crystal  case  theory  Mo Bader charge (ground state) [e]  Mo Bader charge (core-hole state, incl. hole charge) [e]
pristine molybdenum (110) substrate  surface Mo atom (bonded to 10 Mo, and to N of the adsorbate; 0.2 Å above the adsorbate-free surface's top heavy atom; one of 2 alike) beside intact adsorbed Ti(NMe2)4, coverage 0.89 per nm²  r2SCAN on r2SCAN+rVV10 geometries  0.19  -0.27